Within r2SCAN shifted to the HSE06 gap, orthorhombic Ba<sub>2</sub>O<sub>5</sub>TlY [Cmc2<sub>1</sub>] is found to have a refractive index at 589 nm for light polarized along a of 2.16, a refractive index along the b axis at 589 nm of 2.21 and a refractive index n<sub>c</sub> at 589 nm of 2.15.